Compound; Space group; Case; experimental value; Method; Remark; Result
MgSiO₃ perovskite; -; Ti on the Mg site, 1 in 8; undoped MgSiO3 (enstatite, Pbca): band gap = 8.8 eV (300 K, normal-incidence specular reflectance); DFT-HSE06; -; "calculated widest gap near the Fermi level 4.904 eV; calculated gap between filled and empty levels 2.908 eV; net spin moment of the cell 2 μB; largest spin moment on one atom 1.464 μB"
Na₂AgCl₃; #139; -; -; RS-DDH; -; "calculated widest gap near the Fermi level 4.518 eV; calculated gap between filled and empty levels 4.518 eV"
In₇GaTe₃Se₅; #156; -; -; CAM-B3LYP; -; "calculated widest gap near the Fermi level 2.833 eV; calculated gap between filled and empty levels 2.833 eV"
GaBP₂; #156; neutral P-on-Ga antisite (site 1 of 2), 32-atom cell; -; DFT-HSE06; doubtful: the k-points may have missed a band edge, or a crossing of bands; "calculated widest gap near the Fermi level 0.215 eV; calculated gap between filled and empty levels 0.215 eV"
triclinic CaSi₂O₅; -; B on the Si site (site 2 of 5), 1 in 8; -; HISS; doubtful; calculated widest gap near the Fermi level 4.192 eV
InAl₃P₂Sb₂; #35; -; -; DFT-HSE06; -; "calculated widest gap near the Fermi level 1.113 eV; calculated gap between filled and empty levels 1.113 eV"
Li₂AcBS₄; #121; -; -; DFT-PBEsol; -; "calculated widest gap near the Fermi level 1.752 eV; calculated gap between filled and empty levels 1.752 eV"
Cs₃CoCl₅; #140; -; ordered moment = 3.2 μB (tetragonal, for Co, neutron diffraction); DFT-HSE06; -; "calculated widest gap near the Fermi level 4.692 eV; calculated gap between filled and empty levels 4.692 eV; largest spin moment on one atom 2.646 μB"